Calculations on magnesium indium oxide [Imma] with HSE06 hybrid DFT yield a total magnetic moment per atom of 0.00 Bohr magnetons per atom.
Calculations on LiBeP [F-43m] with HSE06 hybrid DFT yield a total magnetic moment per atom of 0.00 Bohr magnetons per atom.